{"formula": "Lu3NiPd2Pb3", "sg": "P-6", "xc": "SevenNet-l3i5 (machine-learned potential)", "mean atomic volume [Å^3/atom]": 22}
{"formula": "In3Al2As5", "sg": "C2/m", "xc": "r2SCAN", "calculated band gap [eV]": 0.0}
{"formula": "SnFr2I4", "case": "(100) slab, approximately 9 Å thick, indexed in the ordered unit cell, with Br on the outermost I sites", "xc": "PBEsol", "IP [eV]": 4.7}
{"formula": "Al2Mn2LaC", "sg": "P4/mmm, No. 123", "case": "neutral C antisite on the Al site (CAl), 24-atom supercell, referenced to the pure elements", "xc": "HSE06", "remark": "doubtful: it includes the strain energy of another functional's geometry", "formation energy [eV]": 1.6}
{"formula": "high-pressure clinoenstatite (magnesium metasilicate)", "case": "substitutional Ge impurity at the Si site (GeSi), 1 in every 12 substituted", "xc": "r2SCAN", "substitution energy E_sub [eV]": 3.6}
{"formula": "GaNiSc2", "case": "(110) slab, approximately 9 Å thick, indexed in the ordered unit cell, with Pd on the outermost Ni sites", "xc": "PBEsol", "mean density of states in a window of roughly ±0.2 eV centred on E_F [states/eV per atom]": 0.772}
{"formula": "IrRuW2", "sg": "C2/m, No. 12", "xc": "PBEsol", "calculated band gap [eV]": 0.0}
{"formula": "Ga4PtRu3", "sg": "R-3m, No. 166", "xc": "GAM", "remark": "doubtful: it includes the strain energy of another functional's geometry", "formation enthalpy [eV per atom]": -0.7}
{"formula": "PdPt2LaSi2", "sg": "C2/m, No. 12", "case": "substitutional Au impurity at the Pt site (AuPt), 1 in every 8 substituted", "xc": "HISS", "mean density of states in a window of roughly ±0.4 eV centred on E_F [states/eV per atom]": 0.338}
{"formula": "Al2GaAs3", "sg": "Pmn21, No. 31", "xc": "PET-OMAD-S (machine-learned potential)", "Debye temperature (elastic) [K]": 343.5}
{"formula": "Sn2Au2Sr", "sg": "P21/m, No. 11", "xc": "PBEsol", "K_0 [GPa]": 71}
{"formula": "In3AgTi4", "sg": "Fmmm, No. 69", "case": "substitutional Cd impurity at the In site (CdIn) (next to 4 Ag and 8 Ti), 1 in every 12 substituted", "xc": "PET-OMAD-S (machine-learned potential)", "substitution energy E_sub [eV]": 0.6}
{"formula": "Zn2Ni6Pt(100) surface", "sg": "C2/m, No. 12", "case": "t_film = 7.6 Å", "xc": "r2SCAN", "mean density of states in a window of roughly ±0.2 eV centred on E_F [states/eV per atom]": 0.821, "spin polarization near the Fermi level [%]": -48.22, "largest single-site spin moment (m_max) [μ_B]": 0.942}
{"formula": "PtCo2(100) surface", "sg": "Pnma, No. 62", "case": "t_film = 7.7 Å", "xc": "PBEsol+DMFT", "largest long-lived d-shell local moment in the paramagnetic state [μ_B]": 1.593, "largest instantaneous d-shell magnetic moment [μ_B]": 1.907, "quasiparticle mass renormalisation": 3.578}
{"formula": "NbVTaTiO8", "sg": "Pmm2, No. 25", "xc": "PBEsol", "ρ [g/cc]": 3.885, "mean distance to the closest neighbouring atom [Å]": 1.873, "a-axis length [Å]": 3.894, "cell length b [Å]": 6.079, "lattice parameter c [Å]": 9.038, "average bond length from V to its 5 closest atoms [Å]": 1.915}
{"formula": "Al2Y3S6", "sg": "C2/m, No. 12", "xc": "r2SCAN", "mean density of states in a window of roughly ±0.4 eV centred on E_F [states/eV per atom]": 0.473, "E_mix (ref. Al5S6 and Y5S6, both C2/m) [meV/atom]": 121.3}